DFT results

HSE06 predicts that zircon-type holmium(III) phosphate (100) (top layer O, then HoPO2, from the bulk band edges) (remark: 4f levels left out) has an ionisation energy of 8.88 eV.
r2SCAN gives the (10-1) surface of AgHgPS4 in Pc (ending in half a plane of S over 2 S, from the bulk band edges) an ionisation energy of 5.96 eV.
r2SCAN+U gives α-Cr2SrO4 (201) (top layer Sr (out of SrO8), then 8 O (out of SrO8) and Sr2Cr8, from the bulk band edges) an ionisation energy of 4.73 eV.
r2SCAN predicts that tetragonal ordered Mg0.5Cd0.5S (001) in P-4m2 (top layer half a layer of Cd, then S, from the bulk band edges) has an ionisation energy of 6.19 eV.
HSE06 predicts that orthorhombic Na2S2O6·2H2O (001) in Pnma (top layer 2 H, then O, from the bulk band edges) has an ionisation energy of 8.29 eV.
r2SCAN+rVV10 predicts that orthorhombic GaYSr2Te5 (010) in Cmc21 (top layer YTe, then Te, from the bulk band edges) has an ionisation energy of 5.20 eV.
r2SCAN gives the (110) surface of Sr2SnO4 in P42/ncm (ending in O over Sr, from the bulk band edges) an ionisation energy of 5.03 eV.
r2SCAN predicts that tetragonal stannic fluoride (112) in I41/amd (top layer F, then F and Sn, from the bulk band edges) has an ionisation energy of 10.94 eV.
r2SCAN+U predicts that the (20-1) surface of Ti3V2O9 in C2/c (ending in O over Ti, O, O, O, Ti, O, V2O, O, Ti, O, O, O, Ti, O, O and O, from the bulk band edges) has an ionisation energy of 5.57 eV.
r2SCAN predicts that monoclinic Rb4P2S6·6H2O (010) in P21/c (top layer RbO, then SH2, from the bulk band edges) has an ionisation energy of 5.09 eV.
HSE06 predicts that monoclinic V3LaO9 (111) in P21/m (top layer half a layer of O, then half a layer of O, half a layer of O and O, from the bulk band edges) has an ionisation energy of 9.10 eV.
r2SCAN+rVV10 predicts that triclinic Co(C4H6N8)(N3)2 (01-1) in P-1 (top layer HN3, then CHN3, from the bulk band edges) has an ionisation energy of 5.03 eV.
r2SCAN+rVV10 gives the (110) surface of HgCdS2 in Pna21 (ending in CdS over CdS, from the bulk band edges) an ionisation energy of 5.92 eV.
r2SCAN+rVV10 predicts that hexagonal ordered W0.875Mo0.125Se2 (0001) in P-6m2 (top layer 4 Se, then 4 W, from the bulk band edges) has an ionisation energy of 5.05 eV.
HSE06 gives orthorhombic calcium zirconium trioxide (010) (top layer CaO, then O, from the bulk band edges) an ionisation energy of 5.72 eV.
r2SCAN predicts that the (101) surface of La3BO3N2 in Pnma (ending in LaN over O, from the bulk band edges) has an ionisation energy of 3.47 eV.